Computed values

DFT (r2SCAN) run on MnPt₁₂Zn₃ (space group #123) finished: shortest Pt–Zn bond length = 2.74 angstrom, distance between nearest platinum atoms = 2.75 angstrom, shortest Mn–Pt bond length = 2.76 angstrom
DFT (r2SCAN) run on CaPdSeO₆ (space group #149) finished: shortest Se–O bond length = 1.81 angstrom, shortest Pd–O bond length = 1.99 angstrom, shortest Ca–O bond length = 2.36 angstrom
DFT (r2SCAN) run on CaIrZnGa (space group #36) finished: shortest Ir–Ga bond length = 2.52 angstrom, shortest Ir–Zn bond length = 2.57 angstrom, shortest Ca–Ir bond length = 2.92 angstrom
DFT (r2SCAN) run on CaAg (space group #63) finished: distance between nearest silver atoms = 2.85 angstrom, shortest Ca–Ag bond length = 3.18 angstrom